DFT results

| Crystal | Space group | Case | Functional | Calculated band gap [eV] |
|---|---|---|---|---|
| Y₆Te₂S | C2/m, no. 12 | constrained to the In₆Te₂S lattice | GGA-PBEsol | 0.00 |
| K2MgCoH6 | P-3m1 | at 2.5 GPa | HSE | 0.00 |